DFT results

formula, symmetry, case, theory, "plasma energy in r2SCAN, with any correction for spin-orbit coupling [eV]"
Sn₂LiTe₃, P3̄m1, spin-orbit: if heavy, "the bands' velocities (r2SCAN, with PBEsol's spin-orbit correction)", 3.13
In₂AuCa, Cmcm, -, "the bands' velocities (r2SCAN, with PBEsol's spin-orbit correction)", 4.34
MoHf₄N₄, I4/m, -, "the bands' velocities (r2SCAN, with PBEsol's spin-orbit correction)", 2.91
AgPtPd₂, R3̄m, spin-orbit: if heavy, "the bands' velocities (r2SCAN, with PBEsol's spin-orbit correction)", 5.72
AuMoTi₂, P4/mmm, -, "the bands' velocities (r2SCAN, with PBEsol's spin-orbit correction)", 4.08
BeLuGe, P6̄m2, -, "the bands' velocities (r2SCAN, with PBEsol's spin-orbit correction)", 4.95
LuNbC2, R-3m, -, "the bands' velocities (r2SCAN, with PBEsol's spin-orbit correction)", 3.04